[r2SCAN+rVV10] monoclinic BaIn₄I₆ (space group #12): formation energy = -0.87 eV/atom
[GGA-PBEsol] cubic Pt₂CuZn (space group #225): phonon-limited resistivity at 300 K along the best direction = 2.50 μΩ cm, ratio of the highest to the lowest resistivity by direction = 1.00, phonon-limited resistivity at 77 K by Ziman's formula = 0.47 μΩ cm, rise of the phonon-limited resistivity with temperature at 300 K = 0.351 % per K, Drude lifetime of the electrons at 300 K = 58.9 fs, plasma energy in PBEsol = 5.77 eV